Calculated properties

bare Co(0001) surface, surface Co atom (bonded to 9 Co, and to I of the adsorbate; 0.1 Å above the adsorbate-free surface's top heavy atom; one of 2 alike) beside intact adsorbed EtI, adsorption density 1.19 nm⁻² by r²SCAN ΔSCF on r²SCAN+rVV10 geometries (remark: its lab check passed, but had no case like this; at best metastable, as a reacted form is lower; about the mean of a spin-split line) => core-level Co 2p3/2 binding-energy shift (relative to the substrate's own line) -0.14 eV, initial-state part of the Co 2p3/2 shift (relative to the substrate's own line) -0.20 eV, final-state (screening) part of the Co 2p3/2 shift (relative to the substrate's own line) 0.06 eV
Si(100)-(2×1), with one H on each dimer atom, Co atom (in C2HCoO2; bonded to H and 2 C, and to 3 Si of the surface) of the adsorbed product of the step Si-H* + CoCp(CO)2 → Si-Co(CO)2* + CpH, coverage 0.85 per nm² by PBEsol ΔSCF on r²SCAN+rVV10 geometries (remark: not checked against measurements; the product may have lower forms; less sure for a transition metal in a compound) => core-level Co 2p3/2 binding-energy shift (relative to Co bonded to 7 C in gaseous CoCp(CO)2) -2.29 eV
bare RuAl(110), Co atom (bonded to 4 C and Co, and to 2 Al of the surface) of intact adsorbed dicobalt hexacarbonyl tert-butylacetylene, coverage 1.00 per nm² by r²SCAN ΔSCF on r²SCAN+rVV10 geometries (remark: not checked against measurements; partly dissociated, with a bond stretched by over 18%; at best metastable, as a reacted form is lower; less sure for a transition metal in a compound) => core-level Co 2p3/2 binding-energy shift (relative to Co bonded to 5 C and Co in gaseous CCTBA, after adding the adsorbate-free surface's work function) -3.30 eV, initial-state part of the Co 2p3/2 shift (relative to Co bonded to 5 C and Co in gaseous CCTBA, after adding the adsorbate-free surface's work function) -0.99 eV, final-state (screening) part of the Co 2p3/2 shift (relative to Co bonded to 5 C and Co in gaseous CCTBA, after adding the adsorbate-free surface's work function) -2.31 eV
bare Al(111) surface, Co atom (in C5H5Co; bonded to 5 C, and to 4 Al of the surface) of the adsorbed product of the step Co(C5H5)(CO)* → Co(C5H5)* + CO* (earlier: CoCp(CO)2 dissociates at its bond to CO), adsorption density 0.91 nm⁻² by RPBE ΔSCF on r²SCAN+rVV10 geometries (remark: not checked against measurements; the product may have lower forms; less sure for a transition metal in a compound) => core-level Co 2p3/2 binding-energy shift (relative to Co bonded to 7 C in gaseous CoCp(CO)2, after adding the adsorbate-free surface's work function) -3.82 eV
bare W(110), Co atom (in C11H10Co2O5; bonded to 4 C and Co, and to 2 W of the surface) of the adsorbed product of the step CCTBA → CO* + C11H10Co2O5* (CCTBA dissociates at its Co-C bond), coverage 0.88 per nm² by RPBE ΔSCF on r²SCAN+rVV10 geometries (remark: not checked against measurements; the product may have lower forms; less sure for a transition metal in a compound) => core-level Co 2p3/2 binding-energy shift (relative to Co bonded to 5 C and Co in gaseous CCTBA, after adding the adsorbate-free surface's work function) -3.12 eV